DFT results

According to r2SCAN meta-GGA, In₇Ba₂Ge (space group P-4m2) has a per-atom electron population of the occupied Ba(5p) states of 6.0, a normalized first moment of the occupied Ba 5p projected density of states about EF of -14.40 eV, a per-atom electron population of the occupied In(5s) states of 1.1, a normalized first moment of the occupied In 5s projected density of states about EF of -5.79 eV, a per-atom electron population of the occupied In(5p) states of 2.2 and a normalized first moment of the occupied In 5p projected density of states about EF of -2.99 eV.
According to r²SCAN+rVV10, Bi₄PtMg₁₀ (space group I4/m) has a per-atom electron population of the occupied Pt(5d) states of 9.5, a Pt 5d-band center vs. VBM (occupied states) of -3.36 eV, a per-atom electron population of the occupied Bi(6s) states of 1.9, a Bi 6s-band center vs. VBM (occupied states) of -11.37 eV, a per-atom electron population of the occupied Bi(6p) states of 5.0 and a Bi 6p-band center vs. VBM (occupied states) of -2.93 eV.
According to r2SCAN meta-GGA, ScAuSb2 (space group Cm) has a per-atom electron population of the occupied Sb(5p) states of 3.5 and a normalized first moment of the occupied Sb 5p projected density of states about EF of -2.95 eV.
At the r²SCAN+rVV10 level, C₅H₅CuN₆O (space group P2₁/c) shows a per-atom electron population of the occupied N(2p) states of 3.4, a N 2p-band center vs. VBM (occupied states) of -6.52 eV, a per-atom electron population of the occupied H(1s) states of 0.5 and a H 1s-band center vs. VBM (occupied states) of -8.42 eV.
According to r2SCAN meta-GGA, CuNi₃ (space group R-3m) has a per-atom electron population of the occupied Ni(3d) states of 8.8, a normalized first moment of the occupied Ni 3d projected density of states about EF of -2.27 eV, a per-atom electron population of the occupied Cu(3d) states of 9.8 and a normalized first moment of the occupied Cu 3d projected density of states about EF of -3.07 eV.
At the r²SCAN+rVV10 level, PbC₁₀N₂H₈Br₂ (space group C2/m) shows a per-atom electron population of the occupied Pb(6p) states of 1.1, a Pb 6p-band center vs. VBM (occupied states) of -2.43 eV, a per-atom electron population of the occupied C(2p) states of 2.8, a C 2p-band center vs. VBM (occupied states) of -5.25 eV, a per-atom electron population of the occupied Br(4p) states of 5.5 and a Br 4p-band center vs. VBM (occupied states) of -1.57 eV.
At the r2SCAN meta-GGA level, Sn₂Pt₂VY (space group Pmn2₁) shows a per-atom electron population of the occupied Sn(5s) states of 1.4, a Sn 5s-band center vs. VBM (occupied states) of -7.61 eV, a per-atom electron population of the occupied Sn(5p) states of 3.0 and a Sn 5p-band center vs. VBM (occupied states) of -2.73 eV.
According to r2SCAN meta-GGA, Nb₂CaN₄ (space group Cmcm) has a per-atom electron population of the occupied Nb(4d) states of 2.9, a Nb 4d-band center vs. VBM (occupied states) of -3.79 eV, a per-atom electron population of the occupied N(2p) states of 4.2 and a N 2p-band center vs. VBM (occupied states) of -2.78 eV.
According to r2SCAN meta-GGA, Sn₂Au₂Pd₃ (space group R-3m) has a per-atom electron population of the occupied Sn(5p) states of 2.7 and a normalized first moment of the occupied Sn 5p projected density of states about EF of -3.88 eV.
At the r2SCAN meta-GGA level, Ce3Hf2ZrP6 (space group C2/m) shows a per-atom electron population of the occupied Ce(5d) states of 2.2, a per-atom electron population of the occupied Ce(4f) states of 1.1, a normalized first moment of the occupied Ce 4f projected density of states about EF of -0.46 eV, a per-atom electron population of the occupied Hf(5d) states of 2.9, a per-atom electron population of the occupied Zr(4d) states of 2.9 and a per-atom electron population of the occupied P(3p) states of 3.7.
According to r2SCAN meta-GGA, Sr₂Rb₃SbO₆ (space group C2/m) has a per-atom electron population of the occupied O(2p) states of 5.3 and an O 2p-band center vs. VBM (occupied states) of -1.14 eV.
At the r2SCAN meta-GGA level, La2Au4GaSn3 (space group P-4m2) shows a per-atom electron population of the occupied La(5d) states of 2.1, a normalized first moment of the occupied La 5d projected density of states about EF of -2.36 eV, a per-atom electron population of the occupied La(4f) states of 0.2, a normalized first moment of the occupied La 4f projected density of states about EF of -1.61 eV, a per-atom electron population of the occupied Au(5d) states of 9.6 and a normalized first moment of the occupied Au 5d projected density of states about EF of -5.23 eV.
At the r2SCAN meta-GGA level, Bi₂LuO₄Cl (space group P4/mmm) shows a per-atom electron population of the occupied Bi(6p) states of 1.4, a Bi 6p-band center vs. VBM (occupied states) of -3.55 eV, a per-atom electron population of the occupied O(2p) states of 5.0, an O 2p-band center vs. VBM (occupied states) of -2.54 eV, a per-atom electron population of the occupied Cl(3p) states of 5.6 and a Cl 3p-band center vs. VBM (occupied states) of -2.19 eV.
At the r2SCAN meta-GGA level, CuRh₅W₄ (space group Pmmm) shows a per-atom electron population of the occupied W(5d) states of 4.8, a normalized first moment of the occupied W 5d projected density of states about EF of -3.08 eV, a per-atom electron population of the occupied Rh(4d) states of 8.2, a normalized first moment of the occupied Rh 4d projected density of states about EF of -3.24 eV, a per-atom electron population of the occupied Cu(3d) states of 9.7 and a normalized first moment of the occupied Cu 3d projected density of states about EF of -2.86 eV.
At the r2SCAN meta-GGA level, YbLiAs (space group Pnma) shows a per-atom electron population of the occupied Yb(5d) states of 1.7, a per-atom electron population of the occupied Yb(4f) states of 13.9, a normalized first moment of the occupied Yb 4f projected density of states about EF of -0.25 eV, a per-atom electron population of the occupied As(4s) states of 1.4, a normalized first moment of the occupied As 4s projected density of states about EF of -11.36 eV and a per-atom electron population of the occupied As(4p) states of 4.1.
According to r2SCAN meta-GGA, In₂Y₄O (space group P2₁/m) has a per-atom electron population of the occupied O(2p) states of 4.8 and a normalized first moment of the occupied O 2p projected density of states about EF of -5.83 eV.